{"formula": "Ag2SrTe2", "sg": "C2/c", "xc": "DFT-PBEsol", "remark": "without LO-TO splitting", "top zone-centre optical mode [cm^-1]": 182}
{"formula": "Mo3Ta2V2", "sg": "C2/m", "xc": "PET-MAD-S 1.6 (machine-learned potential)", "remark": "without LO-TO splitting", "top zone-centre optical mode [cm^-1]": 240}
{"formula": "ordered Pb2MgSe2.5Te0.5", "sg": "P-3m1", "xc": "PET-OMat-S (machine-learned potential)", "remark": "without LO-TO splitting", "top zone-centre optical mode [cm^-1]": 247}
{"formula": "GaPt2Sc", "sg": "Cmcm", "xc": "DFT-PBEsol", "remark": "without LO-TO splitting", "top zone-centre optical mode [cm^-1]": 270}
{"formula": "InPd2Hf", "sg": "P4/mmm", "case": "under uniaxial strain of +1.5% in the [100] direction, other dimensions fixed", "xc": "DFT-PBEsol", "remark": "without LO-TO splitting", "top zone-centre optical mode [cm^-1]": 162}
{"formula": "Fe3Ta4", "sg": "P6/mmm", "xc": "MACE-MPA-0 (machine-learned potential)", "remark": "without LO-TO splitting", "top zone-centre optical mode [cm^-1]": 245}
{"formula": "C12H4Br4O2", "sg": "P21/c", "case": "at 6 GPa", "xc": "rVV10", "remark": "without LO-TO splitting", "top zone-centre optical mode [cm^-1]": 3155}
{"formula": "ordered Sn0.5Ge0.5Se2", "sg": "P-42c", "xc": "MACE-MPA-0 (machine-learned potential)", "remark": "without LO-TO splitting", "top zone-centre optical mode [cm^-1]": 258}